First-principles data

According to HSE06, a (11-20) thin film of Sc2InS (ca. 9 Å thick, in the ordered crystal's own setting, outermost S sites occupied by O) has a density of states within about 0.2 eV of the Fermi level of 0.478 states/eV per atom.
According to PBEsol, a substitutional Hg impurity at the Cd site in rhombohedral K4CdCl6 in R-3c, no. 167 (1 out of 4) has a theoretical widest gap near the Fermi level of 3.147 eV and a theoretical gap between filled and empty levels of 3.147 eV.